* hydroxylated monoclinic ZrO2(-111), with 4.5 bridging OH per nm², surface Zr atom (bonded to 6 O, and to C of the adsorbate; 1.6 Å below the adsorbate-free surface's top heavy atom) beside intact adsorbed Pt(MeCp)Me3, coverage 0.75 per nm²: PBEsol ΔSCF on r2SCAN+rVV10 geometries (remark: its lab check passed, but had no case like this; its calibration, in a metal, may not carry over; less sure for a transition metal in a compound) core-level Zr 3d5/2 binding energy (from the vacuum level of the adsorbate-free surface, calibrated to one measured line) 185.51 eV